Crystal; Symmetry; System; Method; Density of states within about 0.2 eV of the Fermi level [states/eV per atom]
Ni3Sn2Sb(1 0 0) slab; Cmcm; 11.8 Å thin film; DFT-LDA; 0.635